With harmonic transition-state theory on RPBE//rev-vdW-DF2, we obtain for the reaction Ru(EtCp)(dmpd)* → Ru(CH3C(CH)CHC(CH2)CH3)(EtCp)* + H* on Ru(0001) precovered with 7.5 O per nm² (1.59 nm² cell, dmpd: 2,4-dimethylpentadienyl) (remark: any barrier to entering the layer is left out; may be too fast, as any rise to the separated fragments isn't counted) a log10 of the reaction probability per collision from the gas (300 °C, if the layer doesn't block it) of -21.3.

Calculations on N2H4(ads) → NH2NH(ads) + H(ads) on Mo(110) at an O precoverage of 10.7 nm⁻² (simulation cell of 1.12 nm² in the surface plane) with harmonic transition-state theory on RPBE//rev-vdW-DF2 (remark: the layer has a lower arrangement that the search missed; the barrier may be too high, as the path starts above the reactants' lowest state; any barrier to entering the layer is left out) yield a log10 of the reaction probability per collision from the gas (300 °C, if the layer doesn't block it) of -6.5.